formula; space group; system; functional; WF [eV]
MgHfSb (001) surface; No. 129; 22.0 Å thick layer; HSE12; 3.94